Calculated properties

When Lu$_4$O$_5$ [I2$_1$2$_1$2$_1$] is calculated with DFT-r2SCAN, the total magnetic moment per atom is 0.00 Bohr magnetons per atom.
When ordered Ba$_{0.5}$Ca$_{0.5}$SnSb$_2$ [Pm] is calculated with DFT-r2SCAN, the total magnetic moment per atom is 0.00 Bohr magnetons per atom.
When ScB [R-3m] is calculated with DFT-r2SCAN (remark: the magnetic order is undecided), the total magnetic moment per atom is 0.00 Bohr magnetons per atom.
We ran DFT-r2SCAN on Ga3ZrO6 [C2/m] and found that its total magnetic moment per atom is 0.00 Bohr magnetons per atom.